PBEsol predicts that Ti3ZrC4 (P-6m2) has a formation energy per atom of -0.8 eV per atom.

WC gives Be4Te3O (P-43m) (remark: doubtful: it includes the strain energy of another functional's geometry) a formation energy per atom of -0.6 eV per atom.

PBEsol+SOC gives MgPd5As (P4/mmm) (remark: doubtful: it includes the strain energy of another functional's geometry) a formation energy per atom of -0.5 eV per atom.

PBEsol gives Cd3ZnS3Se (P3m1) a formation energy per atom of -0.6 eV per atom.

vdW-DF-cx gives MgCd2ZnTe4 (Pmm2) a formation energy per atom of -0.4 eV per atom.

SevenNet-l3i5 (machine-learned potential) gives BaCuZnAs2 (I-4m2) a formation energy per atom of -0.6 eV per atom.

Experimentally, ZnCO3 (R-3c) has a formation enthalpy of -812.78 kJ/mol (298.15 K). PBEsol predicts that smithsonite (ZnCO3) (R-3c) has a formation energy per atom of -1.5 eV per atom.

r2SCAN predicts that SnNbAsO6 (P312) has a formation energy per atom of -1.9 eV per atom.

HSE06 gives LiScAgAl (F-43m) a formation energy per atom of -0.4 eV per atom.

PBEsol gives Pb3Sn2Se5 (Immm) a formation energy per atom of -0.5 eV per atom.

PET-MAD-S 1.6 (machine-learned potential) gives BeCd4Se5 (R3m) a formation energy per atom of -0.7 eV per atom.

PET-OMat-S (machine-learned potential) gives Al5N2PAs2 (R3m) a formation energy per atom of -0.5 eV per atom.

rev-vdW-DF2 gives Ge3SSeTe4 (P3m1) a formation energy per atom of 0.0 eV per atom.

PBEsol gives Sc2Al3Ge (R-3m) a formation energy per atom of -0.5 eV per atom.

OFR2 predicts that BaSrPtGa (R3m) has a formation energy per atom of -0.7 eV per atom.

LDA gives HfTiZrSn (P4mm) (remark: doubtful: it includes the strain energy of another functional's geometry) a formation energy per atom of -0.2 eV per atom.